r²SCAN+U run on rhombohedral BaNi2(PO4)2 (space group #148) finished: occupation n_2p per O atom = 5.1, centre of gravity of the occupied O 2p states with respect to the top of the valence band = -2.96 eV
DFT (r2SCAN) run on hexagonal Ce2Co12P7 (space group #174) finished: plasma frequency = 0.88 eV, rms Fermi velocity ⟨v_F²⟩^(1/2) = 0.90 ×10⁵ m/s, ρ·λ = 69.6 ×10⁻¹⁶ Ω m², smallest principal plasma frequency = 0.77 eV, maximum plasma frequency = 1.06 eV, resistivity scaling figure of merit ρλ for the best axis = 49.0 ×10⁻¹⁶ Ω m²
DFT (r2SCAN) run on tetragonal WNi6Zn (space group #123) finished: electronic density of states N(E_F) with SO coupling = 0.15 per eV per atom, binding energy per atom relative to free atoms (SOC included) = 4.68 eV atom⁻¹
DFT (r2SCAN) run on W2MoSi6 (space group C222) finished: stiffness matrix element C11 = 460 GPa, stiffness matrix element C12 = 80.3 GPa, stiffness matrix element C13 = 141 GPa, stiffness matrix element C22 = 458 GPa, stiffness matrix element C23 = 144 GPa, stiffness matrix element C33 = 451 GPa